Simulation summary

Compound, Symmetry, System, Functional, Mixing energy [meV/atom], Interaction parameter [eV per shared site], Net spin moment [μB/atom], Density [g/cm³], Volume above Vegard's law [%]
MoₓRh₁₋ₓO₂ (x = 0.25), P4₂/mnm, random mixed crystal, r2SCAN+U, -24.0, -0.384, 0.21, 6.93, -0.4